DFT (r2SCAN) gives Ti interstitial at the Lomer dislocation in Ge in Fd-3m, cubic (Burgers vector 1/2⟨110⟩, line along ⟨110⟩, glide plane (001), core structure: 5/7 ring, one defect per 16.1 Å of line) (remark: the crystal between the cell's cores is strongly sheared) a d_min(Ti–X) in bulk, X = any neighboring atom, charge state +2 of 2.57 Å, a Löwdin partial charge of Ti in the bulk for the +2 charge state of 0.72 e and a Hirshfeld moment on the Ti atom in the bulk crystal (q = +2) of 1.31 μ_B.